amorphous AlYSiOx (Al:Y:Si = 35:33:32) by r2SCAN+rVV10 (remark: a learned potential made the glass) => density (d) 3.684 g/cc, Young modulus 105 GPa, average cation coordination 5.02, mean nearest-neighbour bond distance 1.983 Å, ΔEf -3.36 eV/atom